First-principles data

DFT-LDA predicts that Hf2CN (R-3m) has a ΔH_f of -1.64 eV per atom.